{"formula": "Ta-W-Mo compound Ta2W3Mo4", "sg": "#164", "xc": "PET-OMat-S (machine-learned potential)", "atomic volume [A^3/atom]": 16.4}
{"formula": "CaF2-type NiSi2", "case": "platinum dopant on a silicon site, 1-in-32 replacement", "xc": "DFT (PBEsol)", "remark": "doubtful", "average DOS within approximately ±0.4 eV of the Fermi level [states/eV per atom]": 0.271}
{"formula": "NiAu5Cu6", "sg": "Cmmm", "case": "(010) surface, 17.5 Å film", "xc": "r2SCAN meta-GGA", "computed bandgap energy [eV]": 0.00}
{"formula": "Ag-Cu compound AgCu7", "sg": "#65", "case": "neutral silver-on-copper antisite defect (site 2 of 3), copper-rich, 32 atoms/cell", "xc": "r²SCAN+SOC", "remark": "doubtful: it includes the strain energy of another functional's geometry", "energy of formation [eV]": -0.04}
{"formula": "Hf2S4SeTe3V2", "case": "2D slab", "xc": "r2SCAN meta-GGA", "net magnetization [Bohr magnetons per atom]": 0.21}
{"formula": "Co3NiPt4", "sg": "P1", "xc": "DFT (PBEsol)", "atomic volume [A^3/atom]": 12.9}
{"formula": "Mn-Fe-Ni compound MnFe2Ni3", "sg": "#123", "xc": "mTASK", "average DOS within approximately ±0.4 eV of the Fermi level [states/eV per atom]": 0.521, "spin polarization around the Fermi energy [%]": -54.46, "largest on-site spin moment [μB]": 3.776}
{"formula": "Ti2Ta3NbMo10", "sg": "Pmmm", "xc": "DFT (PBEsol)", "E_f [eV atom⁻¹]": -0.14}